## Bi2AlSe4Br [C2/m]
AMSET without the carriers' screening of phonons (r2SCAN's bands fitted to HSE06's, with spin-orbit coupling) results
mobility of electrons at 600 K by AMSET: 12 cm²/(V s)
peak power factor with electrons at 600 K by AMSET: 6.6 μW/(cm K²)
Seebeck coefficient with 10¹⁹ electrons per cm³ at 600 K by AMSET: -382 μV/K
peak figure of merit with electrons at 600 K for an assumed lattice: 0.32
mobility of electrons at 600 K by AMSET along the second-best axis: 8 cm²/(V s)
rate at which polar phonons scatter electrons in the pure crystal at 600 K: 249.8 per ps

## Sc2GeTe4 [C2/m]
AMSET without the carriers' screening of phonons (r2SCAN's bands fitted to HSE06's, with spin-orbit coupling) results
mobility of electrons at 600 K by AMSET: 31 cm²/(V s)
peak power factor with electrons at 600 K by AMSET: 21.9 μW/(cm K²)
Seebeck coefficient with 10¹⁹ electrons per cm³ at 600 K by AMSET: -393 μV/K
peak figure of merit with electrons at 600 K for an assumed lattice: 0.79
mobility of electrons at 600 K by AMSET along the second-best axis: 29 cm²/(V s)
rate at which polar phonons scatter electrons in the pure crystal at 600 K: 138.1 per ps

## Ba2ZnS3 [Pnma]
AMSET without the carriers' screening of phonons (r2SCAN's bands fitted to HSE06's, with spin-orbit coupling) results
mobility of electrons at 600 K by AMSET: 9 cm²/(V s)
peak power factor with electrons at 600 K by AMSET: 2.9 μW/(cm K²)
Seebeck coefficient with 10¹⁹ electrons per cm³ at 600 K by AMSET: -329 μV/K
peak figure of merit with electrons at 600 K for an assumed lattice: 0.15
mobility of electrons at 600 K by AMSET along the second-best axis: 5 cm²/(V s)
rate at which polar phonons scatter electrons in the pure crystal at 600 K: 360.4 per ps

## AgGaGe2Se6 [Cc]
AMSET without the carriers' screening of phonons (r2SCAN's bands fitted to HSE06's, with spin-orbit coupling) results
mobility of electrons at 600 K by AMSET: 6 cm²/(V s)
peak power factor with electrons at 600 K by AMSET: 6.8 μW/(cm K²)
Seebeck coefficient with 10¹⁹ electrons per cm³ at 600 K by AMSET: -453 μV/K
peak figure of merit with electrons at 600 K for an assumed lattice: 0.35
mobility of electrons at 600 K by AMSET along the second-best axis: 5 cm²/(V s)
rate at which polar phonons scatter electrons in the pure crystal at 600 K: 253.3 per ps

## Al2GeTe [I-42d]
AMSET without the carriers' screening of phonons (r2SCAN's bands fitted to HSE06's, with spin-orbit coupling) results
mobility of electrons at 600 K by AMSET: 85 cm²/(V s)
peak power factor with electrons at 600 K by AMSET: 31.6 μW/(cm K²)
Seebeck coefficient with 10¹⁹ electrons per cm³ at 600 K by AMSET: -379 μV/K
peak figure of merit with electrons at 600 K for an assumed lattice: 1.03
mobility of electrons at 600 K by AMSET along the second-best axis: 93 cm²/(V s)
rate at which polar phonons scatter electrons in the pure crystal at 600 K: 44.4 per ps

## Zn3TeS2 [Fdd2]
AMSET without the carriers' screening of phonons (r2SCAN's bands fitted to HSE06's, with spin-orbit coupling) results
mobility of electrons at 600 K by AMSET: 110 cm²/(V s)
peak power factor with electrons at 600 K by AMSET: 4.2 μW/(cm K²)
Seebeck coefficient with 10¹⁹ electrons per cm³ at 600 K by AMSET: -178 μV/K
peak figure of merit with electrons at 600 K for an assumed lattice: 0.21
mobility of electrons at 600 K by AMSET along the second-best axis: 109 cm²/(V s)
rate at which polar phonons scatter electrons in the pure crystal at 600 K: 79.6 per ps

## BaCuSiTe3 [Pc]
AMSET without the carriers' screening of phonons (r2SCAN's bands fitted to HSE06's, with spin-orbit coupling) results
mobility of electrons at 600 K by AMSET: 5 cm²/(V s)
peak power factor with electrons at 600 K by AMSET: 4.4 μW/(cm K²)
Seebeck coefficient with 10¹⁹ electrons per cm³ at 600 K by AMSET: -453 μV/K
peak figure of merit with electrons at 600 K for an assumed lattice: 0.25
mobility of electrons at 600 K by AMSET along the second-best axis: 3 cm²/(V s)
rate at which polar phonons scatter electrons in the pure crystal at 600 K: 282.7 per ps

## Ag2MgSiTe4 [I-42m]
AMSET without the carriers' screening of phonons (r2SCAN's bands fitted to HSE06's, with spin-orbit coupling) results
mobility of electrons at 600 K by AMSET: 141 cm²/(V s)
peak power factor with electrons at 600 K by AMSET: 7.3 μW/(cm K²)
Seebeck coefficient with 10¹⁹ electrons per cm³ at 600 K by AMSET: -215 μV/K
peak figure of merit with electrons at 600 K for an assumed lattice: 0.33
mobility of electrons at 600 K by AMSET along the second-best axis: 144 cm²/(V s)
rate at which polar phonons scatter electrons in the pure crystal at 600 K: 48.0 per ps

## Sb2TeS2 [R-3m]
AMSET without the carriers' screening of phonons (r2SCAN's bands fitted to HSE06's, with spin-orbit coupling) results
mobility of electrons at 600 K by AMSET: 44 cm²/(V s)
peak power factor with electrons at 600 K by AMSET: 17.3 μW/(cm K²)
Seebeck coefficient with 10¹⁹ electrons per cm³ at 600 K by AMSET: -354 μV/K
peak figure of merit with electrons at 600 K for an assumed lattice: 0.70
mobility of electrons at 600 K by AMSET along the second-best axis: 59 cm²/(V s)
rate at which polar phonons scatter electrons in the pure crystal at 600 K: 120.7 per ps

## Cu2CdSiTe2Se2 [Fmm2]
AMSET without the carriers' screening of phonons (r2SCAN's bands fitted to HSE06's, with spin-orbit coupling) results
mobility of electrons at 600 K by AMSET: 179 cm²/(V s)
Seebeck coefficient with 10¹⁹ electrons per cm³ at 600 K by AMSET: -233 μV/K
mobility of electrons at 600 K by AMSET along the second-best axis: 164 cm²/(V s)
rate at which polar phonons scatter electrons in the pure crystal at 600 K: 44.1 per ps
share of polar phonons in the pure crystal's scattering of electrons at 600 K: 91 %
conductivity with 10¹⁹ electrons per cm³ at 600 K by AMSET: 208 S/cm

## Y2MgSe4 spinel
AMSET without the carriers' screening of phonons (r2SCAN's bands fitted to HSE06's, with spin-orbit coupling) results
mobility of electrons at 600 K by AMSET: 18 cm²/(V s)
peak power factor with electrons at 600 K by AMSET: 2.6 μW/(cm K²)
Seebeck coefficient with 10¹⁹ electrons per cm³ at 600 K by AMSET: -260 μV/K
peak figure of merit with electrons at 600 K for an assumed lattice: 0.14
mobility of electrons at 600 K by AMSET along the second-best axis: 18 cm²/(V s)
rate at which polar phonons scatter electrons in the pure crystal at 600 K: 234.6 per ps

## Mg2HgTe3 [Cc]
AMSET without the carriers' screening of phonons (r2SCAN's bands fitted to HSE06's, with spin-orbit coupling) results
mobility of electrons at 600 K by AMSET: 76 cm²/(V s)
peak power factor with electrons at 600 K by AMSET: 2.9 μW/(cm K²)
Seebeck coefficient with 10¹⁹ electrons per cm³ at 600 K by AMSET: -171 μV/K
peak figure of merit with electrons at 600 K for an assumed lattice: 0.15
mobility of electrons at 600 K by AMSET along the second-best axis: 70 cm²/(V s)
rate at which polar phonons scatter electrons in the pure crystal at 600 K: 120.7 per ps

## K2Te3 [Pnma], temperature: 600, bands: hse06, carriers: electrons, doping: 19
AMSET without the carriers' screening of phonons (r2SCAN's bands fitted to HSE06's, with spin-orbit coupling) results
mobility of electrons at 600 K by AMSET: 20 cm²/(V s)
mobility of electrons at 600 K by AMSET along the second-best axis: 14 cm²/(V s)
share of polar phonons in the pure crystal's scattering of electrons at 600 K: 90 %
rate at which polar phonons scatter electrons in the pure crystal at 600 K: 223.5 per ps
mobility with 10¹⁹ electrons per cm³ at 600 K by AMSET: 18 cm²/(V s)
conductivity with 10¹⁹ electrons per cm³ at 600 K by AMSET: 29 S/cm

## BeTe [F-43m]
AMSET without the carriers' screening of phonons (r2SCAN's bands fitted to HSE06's, with spin-orbit coupling) results
mobility of electrons at 600 K by AMSET: 116 cm²/(V s)
peak power factor with electrons at 600 K by AMSET: 30.6 μW/(cm K²)
Seebeck coefficient with 10¹⁹ electrons per cm³ at 600 K by AMSET: -381 μV/K
peak figure of merit with electrons at 600 K for an assumed lattice: 1.05
mobility of electrons at 600 K by AMSET along the second-best axis: 116 cm²/(V s)
rate at which polar phonons scatter electrons in the pure crystal at 600 K: 28.9 per ps

## orthorhombic MgSiN2
AMSET without the carriers' screening of phonons (r2SCAN's bands fitted to HSE06's, with spin-orbit coupling) results
mobility of electrons at 600 K by AMSET: 55 cm²/(V s)
peak power factor with electrons at 600 K by AMSET: 2.7 μW/(cm K²)
Seebeck coefficient with 10¹⁹ electrons per cm³ at 600 K by AMSET: -218 μV/K
peak figure of merit with electrons at 600 K for an assumed lattice: 0.15
mobility of electrons at 600 K by AMSET along the second-best axis: 54 cm²/(V s)
rate at which polar phonons scatter electrons in the pure crystal at 600 K: 71.5 per ps

## AgZnGaSe3 [Cm]
AMSET without the carriers' screening of phonons (r2SCAN's bands fitted to HSE06's, with spin-orbit coupling) results
mobility of electrons at 600 K by AMSET: 210 cm²/(V s)
peak power factor with electrons at 600 K by AMSET: 5.2 μW/(cm K²)
Seebeck coefficient with 10¹⁹ electrons per cm³ at 600 K by AMSET: -150 μV/K
peak figure of merit with electrons at 600 K for an assumed lattice: 0.26
mobility of electrons at 600 K by AMSET along the second-best axis: 199 cm²/(V s)
rate at which polar phonons scatter electrons in the pure crystal at 600 K: 54.9 per ps

## ordered CuGa0.5Al0.5Se2 [I-4]
AMSET without the carriers' screening of phonons (r2SCAN's bands fitted to HSE06's, with spin-orbit coupling) results
mobility of electrons at 600 K by AMSET: 270 cm²/(V s)
peak power factor with electrons at 600 K by AMSET: 7.2 μW/(cm K²)
Seebeck coefficient with 10¹⁹ electrons per cm³ at 600 K by AMSET: -164 μV/K
peak figure of merit with electrons at 600 K for an assumed lattice: 0.34
mobility of electrons at 600 K by AMSET along the second-best axis: 263 cm²/(V s)
rate at which polar phonons scatter electrons in the pure crystal at 600 K: 36.0 per ps

## MgSiAsP [Cc], temperature: 600, bands: hse06, carriers: electrons, doping: 19
AMSET without the carriers' screening of phonons (r2SCAN's bands fitted to HSE06's, with spin-orbit coupling) results
mobility of electrons at 600 K by AMSET: 110 cm²/(V s)
mobility of electrons at 600 K by AMSET along the second-best axis: 108 cm²/(V s)
share of polar phonons in the pure crystal's scattering of electrons at 600 K: 94 %
rate at which polar phonons scatter electrons in the pure crystal at 600 K: 41.4 per ps
mobility with 10¹⁹ electrons per cm³ at 600 K by AMSET: 73 cm²/(V s)
conductivity with 10¹⁹ electrons per cm³ at 600 K by AMSET: 117 S/cm

## Ag2MgSiSe3S [Cm]
AMSET without the carriers' screening of phonons (r2SCAN's bands fitted to HSE06's, with spin-orbit coupling) results
mobility of electrons at 600 K by AMSET: 87 cm²/(V s)
peak power factor with electrons at 600 K by AMSET: 4.3 μW/(cm K²)
Seebeck coefficient with 10¹⁹ electrons per cm³ at 600 K by AMSET: -194 μV/K
peak figure of merit with electrons at 600 K for an assumed lattice: 0.22
mobility of electrons at 600 K by AMSET along the second-best axis: 86 cm²/(V s)
rate at which polar phonons scatter electrons in the pure crystal at 600 K: 86.5 per ps

## ordered Mg0.5Hg0.5Te [R3m]
AMSET without the carriers' screening of phonons (r2SCAN's bands fitted to HSE06's, with spin-orbit coupling) results
mobility of electrons at 600 K by AMSET: 250 cm²/(V s)
peak power factor with electrons at 600 K by AMSET: 3.6 μW/(cm K²)
Seebeck coefficient with 10¹⁹ electrons per cm³ at 600 K by AMSET: -112 μV/K
peak figure of merit with electrons at 600 K for an assumed lattice: 0.19
mobility of electrons at 600 K by AMSET along the second-best axis: 297 cm²/(V s)
rate at which polar phonons scatter electrons in the pure crystal at 600 K: 70.3 per ps

## BaSr2AlO4F [I4/mcm]
AMSET without the carriers' screening of phonons (r2SCAN's bands fitted to HSE06's, with spin-orbit coupling) results
mobility of electrons at 600 K by AMSET: 6 cm²/(V s)
peak power factor with electrons at 600 K by AMSET: 3.5 μW/(cm K²)
Seebeck coefficient with 10¹⁹ electrons per cm³ at 600 K by AMSET: -364 μV/K
peak figure of merit with electrons at 600 K for an assumed lattice: 0.18
mobility of electrons at 600 K by AMSET along the second-best axis: 5 cm²/(V s)
rate at which polar phonons scatter electrons in the pure crystal at 600 K: 438.2 per ps

## NaBiTe2 [R-3m]
AMSET without the carriers' screening of phonons (r2SCAN's bands fitted to HSE06's, with spin-orbit coupling) results
mobility of electrons at 600 K by AMSET: 40 cm²/(V s)
peak power factor with electrons at 600 K by AMSET: 4.4 μW/(cm K²)
Seebeck coefficient with 10¹⁹ electrons per cm³ at 600 K by AMSET: -245 μV/K
peak figure of merit with electrons at 600 K for an assumed lattice: 0.22
mobility of electrons at 600 K by AMSET along the second-best axis: 58 cm²/(V s)
rate at which polar phonons scatter electrons in the pure crystal at 600 K: 168.4 per ps

## Mg2CdS3 [Cmc21], temperature: 600, bands: hse06, carriers: electrons, doping: 19
AMSET without the carriers' screening of phonons (r2SCAN's bands fitted to HSE06's, with spin-orbit coupling) results
mobility of electrons at 600 K by AMSET: 39 cm²/(V s)
mobility of electrons at 600 K by AMSET along the second-best axis: 39 cm²/(V s)
share of polar phonons in the pure crystal's scattering of electrons at 600 K: 93 %
rate at which polar phonons scatter electrons in the pure crystal at 600 K: 148.9 per ps
mobility with 10¹⁹ electrons per cm³ at 600 K by AMSET: 31 cm²/(V s)
conductivity with 10¹⁹ electrons per cm³ at 600 K by AMSET: 49 S/cm

## Cu2ZrSe2S [C2/m]
AMSET without the carriers' screening of phonons (r2SCAN's bands fitted to HSE06's, with spin-orbit coupling) results
mobility of electrons at 600 K by AMSET: 17 cm²/(V s)
peak power factor with electrons at 600 K by AMSET: 9.5 μW/(cm K²)
Seebeck coefficient with 10¹⁹ electrons per cm³ at 600 K by AMSET: -394 μV/K
peak figure of merit with electrons at 600 K for an assumed lattice: 0.44
mobility of electrons at 600 K by AMSET along the second-best axis: 12 cm²/(V s)
rate at which polar phonons scatter electrons in the pure crystal at 600 K: 118.2 per ps

## GaOF [Pmn21]
AMSET without the carriers' screening of phonons (r2SCAN's bands fitted to HSE06's, with spin-orbit coupling) results
mobility of electrons at 600 K by AMSET: 14 cm²/(V s)
peak power factor with electrons at 600 K by AMSET: 1.3 μW/(cm K²)
Seebeck coefficient with 10¹⁹ electrons per cm³ at 600 K by AMSET: -227 μV/K
peak figure of merit with electrons at 600 K for an assumed lattice: 0.07
mobility of electrons at 600 K by AMSET along the second-best axis: 14 cm²/(V s)
rate at which polar phonons scatter electrons in the pure crystal at 600 K: 318.1 per ps

## Cd2ZnTe2S [Cmc21]
AMSET without the carriers' screening of phonons (r2SCAN's bands fitted to HSE06's, with spin-orbit coupling) results
mobility of electrons at 600 K by AMSET: 156 cm²/(V s)
peak power factor with electrons at 600 K by AMSET: 4.7 μW/(cm K²)
Seebeck coefficient with 10¹⁹ electrons per cm³ at 600 K by AMSET: -153 μV/K
peak figure of merit with electrons at 600 K for an assumed lattice: 0.23
mobility of electrons at 600 K by AMSET along the second-best axis: 153 cm²/(V s)
rate at which polar phonons scatter electrons in the pure crystal at 600 K: 75.3 per ps

## Ag2CdGeSe4 [I-4], temperature: 600, bands: hse06, carriers: electrons, doping: 19
AMSET without the carriers' screening of phonons (r2SCAN's bands fitted to HSE06's, with spin-orbit coupling) results
mobility of electrons at 600 K by AMSET: 226 cm²/(V s)
mobility of electrons at 600 K by AMSET along the second-best axis: 219 cm²/(V s)
share of polar phonons in the pure crystal's scattering of electrons at 600 K: 93 %
rate at which polar phonons scatter electrons in the pure crystal at 600 K: 53.6 per ps
mobility with 10¹⁹ electrons per cm³ at 600 K by AMSET: 160 cm²/(V s)
conductivity with 10¹⁹ electrons per cm³ at 600 K by AMSET: 257 S/cm

## K2AgP [Cmcm]
AMSET without the carriers' screening of phonons (r2SCAN's bands fitted to HSE06's, with spin-orbit coupling) results
mobility of electrons at 600 K by AMSET: 18 cm²/(V s)
peak power factor with electrons at 600 K by AMSET: 4.2 μW/(cm K²)
Seebeck coefficient with 10¹⁹ electrons per cm³ at 600 K by AMSET: -302 μV/K
peak figure of merit with electrons at 600 K for an assumed lattice: 0.20
mobility of electrons at 600 K by AMSET along the second-best axis: 9 cm²/(V s)
rate at which polar phonons scatter electrons in the pure crystal at 600 K: 239.2 per ps

## ordered ReSe0.5S1.5 [P-1]
AMSET without the carriers' screening of phonons (r2SCAN's bands fitted to HSE06's, with spin-orbit coupling) results
mobility of electrons at 600 K by AMSET: 262 cm²/(V s)
peak power factor with electrons at 600 K by AMSET: 25.5 μW/(cm K²)
Seebeck coefficient with 10¹⁹ electrons per cm³ at 600 K by AMSET: -410 μV/K
peak figure of merit with electrons at 600 K for an assumed lattice: 1.20
mobility of electrons at 600 K by AMSET along the second-best axis: 342 cm²/(V s)
rate at which polar phonons scatter electrons in the pure crystal at 600 K: 4.8 per ps

## ordered Bi2Te1.5S1.5 [R3m]
AMSET without the carriers' screening of phonons (r2SCAN's bands fitted to HSE06's, with spin-orbit coupling) results
mobility of electrons at 600 K by AMSET: 22 cm²/(V s)
peak power factor with electrons at 600 K by AMSET: 2.3 μW/(cm K²)
Seebeck coefficient with 10¹⁹ electrons per cm³ at 600 K by AMSET: -39 μV/K
peak figure of merit with electrons at 600 K for an assumed lattice: 0.10
mobility of electrons at 600 K by AMSET along the second-best axis: 31 cm²/(V s)
rate at which polar phonons scatter electrons in the pure crystal at 600 K: 156.5 per ps

## Ba4In2Te2Se5 [P4/mbm]
AMSET without the carriers' screening of phonons (r2SCAN's bands fitted to HSE06's, with spin-orbit coupling) results
mobility of electrons at 600 K by AMSET: 1 cm²/(V s)
peak power factor with electrons at 600 K by AMSET: 2.2 μW/(cm K²)
Seebeck coefficient with 10¹⁹ electrons per cm³ at 600 K by AMSET: -527 μV/K
peak figure of merit with electrons at 600 K for an assumed lattice: 0.13
mobility of electrons at 600 K by AMSET along the second-best axis: 0.0 cm²/(V s)
rate at which polar phonons scatter electrons in the pure crystal at 600 K: 772.5 per ps

## chalcopyrite CuAlSe2 [I-42d]
AMSET without the carriers' screening of phonons (r2SCAN's bands fitted to HSE06's, with spin-orbit coupling) results
mobility of electrons at 600 K by AMSET: 223 cm²/(V s)
peak power factor with electrons at 600 K by AMSET: 6.6 μW/(cm K²)
Seebeck coefficient with 10¹⁹ electrons per cm³ at 600 K by AMSET: -172 μV/K
peak figure of merit with electrons at 600 K for an assumed lattice: 0.31
mobility of electrons at 600 K by AMSET along the second-best axis: 216 cm²/(V s)
rate at which polar phonons scatter electrons in the pure crystal at 600 K: 41.1 per ps